Computed values

orthorhombic Sr$_2$AgAuCu$_2$Si$_4$ [#21] | HSEsol | DOS near E$_F$ (about ±0.2 eV): 0.251 states/eV per atom
hexagonal TaRhRu [#194] | WC | DOS near E$_F$ (about ±0.2 eV): 0.517 states/eV per atom